We ran rev-vdW-DF2 on a bilayer of H-WSeTe (Te-W-Se from the bottom) on H-WSeTe (Se-W-Te from the bottom) in AbA BaB stacking (anion positions in capital letters, lowest atomic plane first) (remark: not checked against measurements) and found that its in-plane rigid-layer mode frequency is 17.6 cm⁻¹ and its rigid-layer breathing mode frequency is 24.9 cm⁻¹. When a bilayer of H-MoSTe (Te-Mo-S from the bottom) on H-MoSTe (S-Mo-Te from the bottom) in AbA BaB stacking (anion positions in capital letters, lowest atomic plane first) is calculated with optB86b-vdW (remark: not checked against measurements), the in-plane rigid-layer mode frequency is 21.2 cm⁻¹ and the rigid-layer breathing mode frequency is 29.8 cm⁻¹.